Calculations on cubic RbPbRhF6 [F-43m, #216] with PET-OMat-S (machine-learned potential) yield a volume of 15.7 Å³/atom.
Calculations on Y9Al3SO2 [P-3m1] with PET-OMat-S (machine-learned potential) yield a volume of 23.0 Å³/atom.